{"compound": "chlorinated α-Al2O3(0001) (5.1 nm⁻² terminal Cl, 5.1 nm⁻² bridging OH)", "system": "reaction O-H* + SiCl4 → O-SiCl3* + HCl (first ligand exchange), periodic cell with a 1.37 nm² cross section", "method": "transition-state theory on r2SCAN+rVV10", "remark": "this method missed its lab check on barriers", "log10 of the barrier-crossing rate in s⁻¹ per vacant site from the gas phase at 100 °C and 1 Torr": -38.7, "log10 of the barrier-crossing rate in s⁻¹ per vacant site from the gas phase at 200 °C and 1 Torr": -30.4, "log10 of the barrier-crossing rate in s⁻¹ per vacant site from the gas phase at 300 °C and 1 Torr": -25.0, "log10 of the barrier-crossing rate in s⁻¹ per vacant site from the gas phase at 400 °C and 1 Torr": -21.2, "log10 k for the surface reaction of the adsorbed reactant (k in s⁻¹, 100 °C)": -30.4, "log10 k for the surface reaction of the adsorbed reactant (k in s⁻¹, 200 °C)": -21.6}
{"compound": "(NH2 + H)/Si(100)-(2×1) (one pair per dimer, all NH2 on one side of the row)", "system": "F atom (in CHF2; bonded to C; accepting an H bond from N; one of 2 alike) of reacted CF2 (turned into CHF2 (with H from the slab, on N)), adsorbate coverage of 0.85 per nm²", "method": "r2SCAN+rVV10", "remark": "other products may be lower", "F-C bond distance [Å]": 1.40, "H···A hydrogen-bond length (accepted from N) [Å]": 2.17, "height h above the top non-H atom of the adsorbate-free slab [Å]": 1.6}
{"compound": "O out-diffusion at the Al/Ru-terminated RuAl(110) surface", "system": "weakest-bound of 4 O adatoms per supercell (5.3 atoms/nm²), from its preferred site 2.15 to 4.3 Å below the surface to its preferred subsurface site in the top 2.15 Å, others still adsorbed", "method": "RPBE on rescaled rev-vdW-DF2 geometries", "remark": "not checked against measurements", "energy barrier for the entire pathway, neglecting zero-point vibrational energy [eV]": 1.05}
{"compound": "pristine Cu(100)", "system": "ordered monolayer of the alkyne C8H6 (R-C≡CH → RCC* + ½ H2, R = phenyl), surface density 5.26 molecules per nm², 2 in each cell", "method": "r2SCAN+rVV10 on rev-vdW-DF2 geometries", "remark": "this kind of calculation missed its lab check; such changes were mostly too negative", "work-function modification Δϕ due to the coating [eV]": -1.71}